- 2H-GaS: DD-RSH-CAM with spin-orbit coupling calculated excess of the least direct gap over the band gap by DD-RSH-CAM 0.44 eV
- Ca3Mg2Te5 in P63/mmc: DD-RSH-CAM with spin-orbit coupling calculated excess of the least direct gap over the band gap by DD-RSH-CAM 0.67 eV
- Dy$_2$NCl$_3$ in #60: DD-RSH-CAM (remark: 4f levels left out) calculated excess of the least direct gap over the band gap by DD-RSH-CAM 0.05 eV
- Yb$_2$ScTaO$_6$ in #146: DD-RSH-CAM with spin-orbit coupling calculated excess of the least direct gap over the band gap by DD-RSH-CAM 0.02 eV
- LiSrCdInSe4 in I-4: DD-RSH-CAM with spin-orbit coupling calculated excess of the least direct gap over the band gap by DD-RSH-CAM 0.16 eV
- (AsH3)(H2S)3(As4S4)4 in P1: DD-RSH-CAM with spin-orbit coupling calculated excess of the least direct gap over the band gap by DD-RSH-CAM 0.02 eV
- RbBe$_2$(BO$_3$)F$_2$ in #155: DD-RSH-CAM with spin-orbit coupling calculated excess of the least direct gap over the band gap by DD-RSH-CAM 0.00 eV
- P$_2$O$_3$ in #4: DD-RSH-CAM calculated excess of the least direct gap over the band gap by DD-RSH-CAM 0.01 eV
- GaGeS$_2$ in #164: DD-RSH-CAM with spin-orbit coupling calculated excess of the least direct gap over the band gap by DD-RSH-CAM 0.42 eV
- SrAgSeF in #129: DD-RSH-CAM with spin-orbit coupling calculated excess of the least direct gap over the band gap by DD-RSH-CAM 0.00 eV
- Ca$_2$Y$_2$Te$_5$ in #164: DD-RSH-CAM with spin-orbit coupling calculated excess of the least direct gap over the band gap by DD-RSH-CAM 0.76 eV
- ZnAlSiN$_3$ in #122: DD-RSH-CAM with spin-orbit coupling calculated excess of the least direct gap over the band gap by DD-RSH-CAM 0.20 eV
- LaAl2N3 in Cmc21: DD-RSH-CAM with spin-orbit coupling calculated excess of the least direct gap over the band gap by DD-RSH-CAM 0.16 eV
- Pt$_2$ThO$_4$ in #88: DD-RSH-CAM with spin-orbit coupling calculated excess of the least direct gap over the band gap by DD-RSH-CAM 0.00 eV
- NaSi$_2$N$_3$ in #36: DD-RSH-CAM calculated excess of the least direct gap over the band gap by DD-RSH-CAM 0.08 eV
- zinc-blende ZnSe in F-43m: DD-RSH-CAM with spin-orbit coupling calculated excess of the least direct gap over the band gap by DD-RSH-CAM 0.00 eV
- AlAsO4 in P3121: DD-RSH-CAM with spin-orbit coupling calculated excess of the least direct gap over the band gap by DD-RSH-CAM 0.08 eV
- Cs$_2$BaMgH$_6$ in #225: DD-RSH-CAM with spin-orbit coupling calculated excess of the least direct gap over the band gap by DD-RSH-CAM 0.61 eV
- CsBa2Sr2Ca2H5S4 in I4/mmm: DD-RSH-CAM with spin-orbit coupling calculated excess of the least direct gap over the band gap by DD-RSH-CAM 0.18 eV
- MgZnO2 in I41/amd: DD-RSH-CAM with spin-orbit coupling calculated excess of the least direct gap over the band gap by DD-RSH-CAM 0.85 eV
- Ag4HgGe2S7 in Cc: DD-RSH-CAM with spin-orbit coupling calculated excess of the least direct gap over the band gap by DD-RSH-CAM 0.07 eV
- KY$_2$SbTe$_2$ in #164: DD-RSH-CAM with spin-orbit coupling calculated excess of the least direct gap over the band gap by DD-RSH-CAM 1.26 eV
- SrHfN$_2$ in #33: DD-RSH-CAM with spin-orbit coupling calculated excess of the least direct gap over the band gap by DD-RSH-CAM 0.00 eV
- SiAsH in #156: DD-RSH-CAM with spin-orbit coupling calculated excess of the least direct gap over the band gap by DD-RSH-CAM 1.02 eV